Simulation summary

[PBEsol] N at the W(001)/TiN(001) coincidence interface, one impurity atom per 0.80 nm², near-coincidence match of 8:9 surface cells, in-plane rotation 45°, misfit accommodated by straining TiN -0.2% and -0.2% (remark: the same calculation in r2SCAN missed its lab check; an idealized interface, with no sites tried inside the TiN): Rice-Wang strengthening energy per solute atom (positive = strengthening, negative = embrittling), solute remaining on the TiN surface = 3.07 eV
[PBEsol] B solute at the Σ9(221)[1-10] STGB in fcc Rh, area per solute atom of 0.87 nm² (remark: only its sign in r2SCAN was checked against measurements): Rice-Wang change in work of separation per solute atom, solute left in its as-cleaved position (negative if embrittling) = 0.58 eV
[r2SCAN] Cu substituting for Al at the metastable form of the coincidence interface of RuAl(110) with O-terminated α-quartz SiO2(0001), one impurity atom per 1.26 nm², near-coincidence match of 10:6 surface cells, in-plane rotation 0°, misfit accommodated by straining SiO2 1.1% and -1% (remark: this method missed its lab check; an idealized interface, with no sites tried inside the SiO2; the partner has distorted; the clean interface may be only metastable; may not be fully relaxed; the host has moments that may be an artifact; the interface was relaxed in a higher electronic state; the conductor would break within itself first; the fracture surfaces are metastable; the bare oxygen-rich face may have a lower form): Rice-Wang strengthening energy per solute atom (positive = strengthening, negative = embrittling), solute remaining on the RuAl surface = -0.43 eV, change in interfacial work of separation ΔW_sep per area, solute on the RuAl side after fracture = -0.05 J/m²
[RPBE] Zn solute at the Σ9(221)[1-10] STGB in fcc Cu, area per solute atom of 0.77 nm² (remark: only its sign in r2SCAN was checked against measurements): ΔW_sep per solute atom (Rice-Wang), solute at the most stable site of either fracture surface, negative for embrittlement = -0.19 eV